Computed values

Compound; Space group; Method; Result
La2C2Se; C2/c; r2SCAN; "nearest neighbours (C–C) 1.31 Å; nearest neighbours (La–C) 2.48 Å; nearest neighbours (La–Se) 3.13 Å"
RhHf; Pnma; r2SCAN; "unscreened plasma energy of free electrons 3.24 eV; least unscreened plasma energy over polarisations 2.63 eV; lowest plasmon 13.99 eV; sunlight absorbed by an opaque piece 46 %; daylight through a 10 nm film 25 %; width of hyperbolic range 0.00 eV"